Within r2SCAN, the interface between VNi₂Ga and O-terminated diamond(001) is found to have an interface energy of -1.82 J/m².
Within r2SCAN, the interface between LaSi and Ga₂AsSb(001) is found to have an interface energy of -0.46 J/m².